First-principles data

r2SCAN ΔSCF run on diamond cubic Si, Au(Si)-Li(i), charge -2, atom: Li with 1 Au at 2.40 Å and 9 Si at 2.48 to 2.76 Å, part of the defect (remark: such values missed their lab check, which had only other elements; one k-point can split like atoms by about 0.3 eV) finished: Li 1s core-level shift with respect to the lithium interstitial in the +1 charge state = -1.81 eV, initial-state component of the Li 1s XPS chemical shift, referenced to the lithium interstitial in the +1 charge state = -1.74 eV, core-hole screening contribution to the Li 1s binding-energy shift with respect to the lithium interstitial with charge +1 = -0.07 eV